First-principles data

[r²SCAN] Ca3In2Te4 (space group R-3m): crystal density = 4.72 g/cm^3, E_coh = 3.57 eV per atom
[r²SCAN] Lu13Ni2Ga3 (space group Immm), no spin: crystal density = 9.79 g/cm^3, E_coh = 4.40 eV per atom, DOS(EF) = 1.121 per eV per atom
[r²SCAN] CaCu2Si2 (space group No. 139), no spin: crystal density = 4.62 g/cm^3, E_coh = 4.27 eV per atom, DOS(EF) = 0.29 per eV per atom
[PBE] Ni2MnAl (space group No. 225): crystal density = 6.82 g/cm^3, energy above the convex hull of competing phases = 16 meV atom⁻¹, E_coh = 4.60 eV per atom, DOS(EF) = 0.65 per eV per atom
[r2SCAN+rVV10] (SOCl2)(PO2Cl3) (space group No. 1): crystal density = 2.14 g/cm^3, energy above the convex hull of competing phases = 150 meV atom⁻¹, E_coh = 3.09 eV per atom
[r²SCAN] Ni3ScO3N (space group No. 221): crystal density = 6.17 g/cm^3, E_coh = 5.35 eV per atom
[r²SCAN] BaRh2GeSb (space group No. 107): crystal density = 7.64 g/cm^3, E_coh = 4.67 eV per atom, DOS(EF) = 0.49 per eV per atom
[r²SCAN] Ti2Ni2GeSi (space group No. 26): crystal density = 6.51 g/cm^3, energy above the convex hull of competing phases = 23 meV atom⁻¹, E_coh = 5.32 eV per atom, DOS(EF) = 0.12 per eV per atom
[PBE] V3BC2 (space group No. 63): crystal density = 5.70 g/cm^3, E_coh = 6.94 eV per atom, DOS(EF) = 0.48 per eV per atom
[r²SCAN] GeNb2O7 (space group No. 13): crystal density = 4.91 g/cm^3, energy above the convex hull of competing phases = 49 meV atom⁻¹, E_coh = 6.18 eV per atom
[r2SCAN+rVV10] LaAc3Te6 (space group No. 167): crystal density = 7.17 g/cm^3, energy above the convex hull of competing phases = 55 meV atom⁻¹, E_coh = 4.93 eV per atom
[r2SCAN+rVV10] nickel diiodide (space group No. 58): crystal density = 6.13 g/cm^3, energy above the convex hull of competing phases = 88 meV atom⁻¹, E_coh = 2.86 eV per atom; vs measured: NiI2 (R-3m): cohesive energy = 2.48 eV per atom (heats of formation); NiI2 (hexagonal, R-3m): density = 5.834 g/cm³
[r²SCAN] TlAgF6 (space group No. 128): crystal density = 6.49 g/cm^3, energy above the convex hull of competing phases = 25 meV atom⁻¹, E_coh = 2.84 eV per atom
[r²SCAN] Sc3Fe4AlGe (space group No. 24): crystal density = 5.46 g/cm^3, DOS(EF) = 0.636 per eV per atom
[HSEsol] BaAg2As2 (space group No. 139): crystal density = 7.38 g/cm^3, energy above the convex hull of competing phases = -5 meV atom⁻¹
[r2SCAN+rVV10] TlCo2SbO6 (space group No. 148), no spin: crystal density = 6.20 g/cm^3, E_coh = 4.58 eV per atom
[PBEsol] Li3NiN (space group No. 221): crystal density = 2.86 g/cm^3, DOS(EF) = 0.66 per eV per atom
[r²SCAN] Y2Rh3Ge (space group P63/mmc): crystal density = 8.77 g/cm^3, energy above the convex hull of competing phases = 27 meV atom⁻¹, E_coh = 5.64 eV per atom, DOS(EF) = 0.67 per eV per atom
[r²SCAN] Lu2O2Te (space group No. 62), no spin: crystal density = 9.12 g/cm^3, E_coh = 6.49 eV per atom
[PBE] rutile manganese difluoride (space group No. 136): crystal density = 3.81 g/cm^3, energy above the convex hull of competing phases = -105 meV atom⁻¹, E_coh = 4.41 eV per atom; vs measured: density = 3.98 g/cm³ (given as specific gravity), cohesive energy = 4.44 eV per atom (heats of formation)
[r²SCAN] Na3BiZnS4 (space group R3m): crystal density = 3.96 g/cm^3, energy above the convex hull of competing phases = 80 meV atom⁻¹, E_coh = 3.06 eV per atom
[r²SCAN] Hg2CdF4 (space group P4/nmm): crystal density = 8.83 g/cm^3, E_coh = 2.60 eV per atom
[r²SCAN] InIrS3 (space group No. 148), no spin: crystal density = 6.93 g/cm^3, E_coh = 4.27 eV per atom
[r²SCAN] LiLaMgSb2 (space group P3m1): crystal density = 4.78 g/cm^3, energy above the convex hull of competing phases = 11 meV atom⁻¹, E_coh = 3.49 eV per atom
[r²SCAN] Na3Mo4O12 (space group No. 123): crystal density = 4.70 g/cm^3, energy above the convex hull of competing phases = 17 meV atom⁻¹, E_coh = 5.32 eV per atom, DOS(EF) = 0.19 per eV per atom
[PBE] RhPS (space group No. 198): crystal density = 6.00 g/cm^3, energy above the convex hull of competing phases = -172 meV atom⁻¹, E_coh = 4.83 eV per atom; vs measured: RhPS (pyrite type): density = 6.14 g/cm³ (298 K, X-ray density)
[r²SCAN] NiFe2TaO6 (space group No. 1): crystal density = 7.02 g/cm^3, E_coh = 5.91 eV per atom
[PBE] pyrite-type MgSe2: crystal density = 4.38 g/cm^3, energy above the convex hull of competing phases = 6 meV atom⁻¹, E_coh = 3.08 eV per atom
[r²SCAN] Mn2HfAl (space group Fm-3m): crystal density = 8.43 g/cm^3, E_coh = 4.30 eV per atom, DOS(EF) = 0.799 per eV per atom
[r²SCAN] Cs2NaInF6 (space group Fm-3m): crystal density = 4.90 g/cm^3, E_coh = 4.03 eV per atom; vs measured: density = 4.87 g/cm³ (K2NaCrF6 type, X-ray density)
[r2SCAN+rVV10] hexalithium disilicate (space group No. 113): crystal density = 2.25 g/cm^3, energy above the convex hull of competing phases = 69 meV atom⁻¹, E_coh = 5.21 eV per atom
[r2SCAN+U] Na3AgFe2O6 (space group No. 164): crystal density = 4.81 g/cm^3, energy above the convex hull of competing phases = 63 meV atom⁻¹